Computed values

According to LAK on r2SCAN geometries, an H atom (of a hydroxyl; nearest O at 0.977 and 2.00 Å; its O has In at 2.24 Å (which has 6 O), In at 2.25 Å (6 O), In at 2.25 Å (5 O)) at interstitial H (charge +1; as a hydroxyl; nearest metals In at 2.8 Å, In at 2.8 Å, Ga at 2.8 Å, In at 2.9 Å and Ga at 2.9 Å) in underdense amorphous InGaZnO4 of density 4.75 g/cm³ (remark: such values missed their lab check, which had only other elements; a learned potential made the glass) has a ²H quadrupole coupling C_Q (eQV_zz/h) of 0.260 MHz and an EFG asymmetry parameter η of 0.03.